Simulation summary

According to r2SCAN with HSE06 band edges, nitrogen-site carbon (C_N) in VCa3N3 (Cmcm, #63) (site 8g at 0.19 0.62 0.25) has a zero-phonon transition energy for electron capture by the q = 0 defect of 1.09 eV, a relaxation energy for electron capture in charge state 0 of 0.31 eV, an average phonon energy for electron capture in charge state 0 of 60 meV, a lower-bound Huang-Rhys factor for capture of an electron by the defect with charge 0 of 5.2, a classical electron capture barrier ΔE_b (initial charge 0) of 0.48 eV and a luminescence band maximum for radiative capture of an electron by the defect with charge 0 of 0.78 eV. According to r2SCAN with HSE06 band edges, indium-site aluminum (AlIn) in corundum-type In2O3 has a number of unpaired electrons in the +1 charge state of 1 and a number of unpaired electrons in the 0 charge state of 0.00. According to r2SCAN+rVV10 with HSE06 band edges, a zinc vacancy defect (VZn) in ZnCaBaP2 (Cmc21, #36) (remark: further charges may be stable) has an emission bandwidth at 300 K for electron capture by a center of charge +4 of 0.30 eV. According to r2SCAN with HSE06 band edges, interstitial oxygen (O_i) in sillimanite (Al2SiO5) (in the growth that favours it most) has a midgap formation energy of 2.87 eV. At the hybrid DFT (HSE06) level, W on Nb's site in Li4TaNb3O12 (R3) (site 3a at 0 0 0.11) shows a PL FWHM (300 K, hole capture, initial charge 0) of 0.72 eV. At the DFT (r2SCAN) level, the (101) Ni8La16O33 surface (I-4, #82) (O termination above Ni4O4, O and O) shows a vacuum work function of 4.75 eV. At the r2SCAN+rVV10 level, a small hole polaron in Zn2HgTe3 (Cc, #9) (remark: no self-trapped carrier was found) shows a stabilisation energy of the self-trapped state of 0.00 eV. According to hybrid DFT (HSE06), a vacancy–hydrogen defect pair (Vac_O–H_i) in ZnGaInO4 (P2/m, #10) (an ordered alloy) (remark: v_O–H_i(+3) may not be converged; shallow levels aren't counted) has a highest stable charge state q_max of 3 e. According to r2SCAN with HSE06 band edges, interstitial Cd in CsCdP3O9 (Pnma) (in the growth that favours it most) (remark: further charges may be stable) has a midgap formation energy of 1.85 eV. According to r2SCAN+rVV10, a statistically disordered mixed crystal of Sn(Se1−xOx)2 (x = 0.0305) (P-3m1, #164) has an energy of mixing of 12.5 meV per atom, a mixing enthalpy interaction parameter of 0.638 eV per shared site, a mass density of 5.79 g cm⁻³ and an excess volume over the linear Vegard interpolation between end members of 1.0 %. According to DFT (r2SCAN), the (102) AlZnPt2 surface (P4/mmm, #123) (AlZnPt2 termination above AlZnPt2) has a surface energy per unit area of 1.28 J m⁻². At the r2SCAN with HSE06 band edges level, sulfur-site oxygen (OS) in IrSbS (Pbca, #61) (in the growth that favours it most) (remark: further charges may be stable) shows a defect formation energy ΔH_D,q (q = 0, E_F = E_V) of 1.13 eV and a defect formation energy ΔH_D,q (q = -2, E_F = E_V) of 5.30 eV. At the DFT (r2SCAN) level, a selenium–tin defect pair (SeAs–SnGa) in zinc blende GaAs (F-43m, #216) shows an E_b (Se_As^{+} + Sn_Ga^{+} -> (Se_As-Sn_Ga)^{2+}, energy released on pairing) of -0.46 eV. At the hybrid DFT (HSE06) level, antisite tellurium on the yttrium sublattice (TeY) in Y6TeO12 (R-3, #148) (remark: further charges may be stable) shows a (+/3+) transition level above the valence band of 1.38 eV and a (+/3+) transition level below the conduction band of 3.37 eV. According to r2SCAN+rVV10 with HSE06 band edges, antisite selenium on the tellurium sublattice (SeTe) in CdCu2GeTeSe3 (Cm, #8) (in the growth that favours it most) has a midgap formation energy of -0.08 eV. At the r2SCAN+rVV10 level, the (11-20) alpha-GeTe surface (R3m, #160) (a half-occupied layer of GeTe termination above GeTe) shows a direction-averaged surface stress (tensile positive) of 0.2 N/m. At the DFT (r2SCAN) level, the (10-10) glaserite K1.5Na0.5SO4 surface (a half-occupied layer of KNa termination above 2 O) shows an E − E_VBM of occupied surface states of 0.12 eV and a direction-averaged surface stress (tensile positive) of -0.2 N/m. At the DFT (r2SCAN) level, the (10-11) surface of NiAuIn2 (P-3m1) (ending in Ni over In) shows a vacuum work function of 4.08 eV. According to r2SCAN+U, the (111) surface of FePO4 (Cmcm) (ending in half a plane of Fe over O) has a sphere-integrated magnetisation of the outermost iron atoms of 3.83 μB. At the r2SCAN+rVV10 with HSE06 band edges level, a magnesium vacancy defect (VMg) in ordered Mg0.5Cd0.5Te (Cm, #8) (site 2a at 0.25 0 0.75) (remark: further charges may be stable) shows a zero-phonon transition energy for electron capture by the q = -1 defect of 1.33 eV, a relaxation energy for electron capture in charge state -1 of 0.33 eV, an average phonon energy for electron capture in charge state -1 of 11 meV, a lower-bound Huang-Rhys factor for capture of an electron by the defect with charge -1 of 29.4, a classical electron capture barrier ΔE_b (initial charge -1) of 0.76 eV and a luminescence band maximum for radiative capture of an electron by the defect with charge -1 of 1.00 eV. At the r2SCAN with HSE06 band edges level, oxygen-site nitrogen (NO) in AlAgGe2O6 (C2/c, #15) (site 8f at 0.15 0.46 0.47, in equilibrium with the phases into which the crystal would decompose) (remark: further charges may be stable) shows a defect formation energy ΔH_D,q (q = +1, E_F = E_V) of 5.07 eV, a defect formation energy ΔH_D,q (q = 0, E_F = E_V) of 4.36 eV and a defect formation energy ΔH_D,q (q = -1, E_F = E_V) of 5.94 eV. At the hybrid DFT (HSE06) level, O on P's site in α-ZnP2 (P43212) (site 8b at 0.01 0.02 0.37) shows a (0/+) donor level above the valence band of 1.22 eV, a (0/+) donor level below the conduction band of 0.92 eV, a (−/0) acceptor level above the valence band of 1.28 eV and a (−/0) acceptor level below the conduction band of 0.87 eV. According to r2SCAN with HSE06 band edges, Rh on Ta's site in B-Ta2O5 (C2/c) has a number of unpaired electrons in the -2 charge state of 0.00 and a number of unpaired electrons in the -3 charge state of 1. According to r2SCAN+rVV10 with HSE06 band edges, Er on Mg's site in Mg4Se3S (Pmn21) (site 4b at 0.24 0.67 0.0) (remark: further charges may be stable) has a non-4f unpaired-electron count for net charge +1 of 0.00 and a non-4f unpaired-electron count for net charge 0 of 1.